{"formula": "Co(CO)3(NO) adsorbed on Si-terminated CoSi2(111)", "xc": "optB88-vdW//rev-vdW-DF2", "remark": "the same calculation in rev-vdW-DF2 missed its lab check on binding energies", "Gibbs free energy change on adsorption (harmonic) at 200 °C and 10 Pa [eV]": 0.76, "Gibbs free energy change on adsorption (harmonic) at 300 °C and 10 Pa [eV]": 1.01, "Gibbs free energy change on adsorption (harmonic) at 400 °C and 10 Pa [eV]": 1.26}
{"formula": "amorphous InGaZnO4", "case": "In atom (bonded to 6 O; 3.30 Å from the defect) at interstitial H (charge -1; as H on metal; nearest metals Zn at 1.7 Å, Ga at 1.9 Å, In at 3.0 Å, In at 3.3 Å and Zn at 3.4 Å)", "xc": "HSE06 on r2SCAN geometries", "remark": "such values missed their lab check, which had only other elements; a learned potential made the glass; usually not the lowest form at this charge", "¹¹⁵In nuclear quadrupole coupling constant (C_Q) [MHz]": -216}